Calculated properties

When a 2D sheet of Ga8Se5Te2S is calculated with MACE-MPA-0 (machine-learned potential), the enthalpy of mixing from the two-dimensional end members Ga8Se5S3 and Ga8Se5Te3 of the same structure type is 0.428 meV atom⁻¹.
We ran PBEsol+D3(BJ) on a 2D sheet of Ga8Se5TeS2 (remark: doubtful: it includes the strain energy of another functional's geometry) and found that its enthalpy of mixing from the two-dimensional end members Ga8Se5S3 and Ga8Se5Te3 of the same structure type is 4.406 meV atom⁻¹.